Computed values

When the (001) α-CsReO$_4$ surface (I4$_1$/amd) (7.3 Å thick film) is calculated with HSE06@PBE, the electron affinity (EA) is 2.4 eV.
When the (100) monoclinic intermetallic AgAl surface (C2/m) (8.2 Å thick film) is calculated with HSEsol, the computed band gap is 0.0 eV.